We ran r2SCAN+rVV10 on the reaction N2H4 → NHNH2* + H* (dissociative adsorption) on clean wurtzite ZnO(10-10) surface (1.34 nm² surface cell) and found that its product-state bond length of the newly formed H–O bond is 0.97 Å and its product-state bond length of the newly formed N–Zn bond is 1.92 Å.